{"formula": "monoclinic C10H8BrN3O2", "sg": "P21/m, #11", "case": "-2% biaxial strain parallel to (001)", "xc": "r2SCAN meta-GGA", "remark": "doubtful", "electron effective mass [mₑ]": 7.84}
{"formula": "Ba2LuBiO6", "sg": "Fm-3m", "xc": "PBEsol+D3(BJ)", "V/N [Å3/atom]": 15.2}
{"formula": "cubic LiO2", "sg": "Fm-3m, #225", "xc": "v2-sregTM", "near-Fermi-level density of states (DOS, window half-width ≈ 0.2 eV) [states/eV per atom]": 0.717, "average Fermi velocity [10⁵ m/s]": 5.933}
{"formula": "monoclinic Rb2SnSeTe", "sg": "P21/m, #11", "xc": "PET-OMat-S (machine-learned potential)", "G_VRH [GPa]": 5.08, "E_VRH [GPa]": 13.26, "Voigt-Reuss-Hill Poisson ratio ν_VRH": 0.305, "speed of sound (longitudinal, polycrystalline) [km/s]": 2.214, "polycrystalline shear wave velocity [km/s]": 1.173, "θD^el [K]": 110.0}